Simulation summary

crystal	space group	case	functional	remark	result
Na₄KF₅	#166	-	HSE06	-	calculated energy gap 8.28 eV
Ge4SSe2Te	R3m	-	rSCAN	doubtful: it includes the strain energy of another functional's geometry	enthalpy of formation -0.12 eV per atom
InGaLu₃N₅	#44	-	PBEsol	doubtful	mean electronic dielectric constant ε_∞ 11.03; zero-frequency electronic refractive index (directional average) 3.321
SnSi₃	#160	+1.6% (0001) biaxial strain	QSGW	-	calculated energy gap 0.91 eV